TaZnGa2 (space group P4/mmm) was studied in r2SCAN, where its unscreened Drude plasma energy equals 6.90 eV, its lowest plasmon energy ħω_pl equals 15.92 eV, its −ε′/ε″ (633 nm) equals 0.34, its fraction of incident sunlight absorbed by an opaque specimen equals 36 %, its VLT (10 nm film) equals 33 % and its width of the hyperbolic frequency range equals 0.00 eV.

Within r2SCAN, La₄Pd₂O (space group I4/mmm, no. 139) is found to have an unscreened Drude plasma energy of 2.76 eV, a minimum principal-axis bare plasma energy ħω_p,min of 1.71 eV, a lowest plasmon energy ħω_pl of 11.49 eV, a fraction of incident sunlight absorbed by an opaque specimen of 49 %, a VLT (10 nm film) of 35 % and a width of the hyperbolic frequency range of 0.00 eV.